First-principles data

Crystal  Symmetry  Case  Functional  Remark  Result
Cr3Si-type Mo₃Al  -  Bi substituting for Mo, 1-in-24 replacement  DFT-LDA  doubtful: it includes the strain energy of another functional's geometry  substitution energy 4.2 eV
TiSn₄S₅Se₅  P3m1, trigonal  -  HISS  -  computed widest gap near the Fermi level 1.190 eV; computed gap between filled and empty levels 1.190 eV
Zr₆In₄AlGa  I4/mmm, tetragonal  -  PET-OMAD-S (machine-learned potential)  -  volume 20 Å³ per atom
B-tantala  C2/c, monoclinic  Zn substituting for Ta, 1-in-12 replacement  r2SCAN meta-GGA  -  largest spin moment on one atom 0.989 μB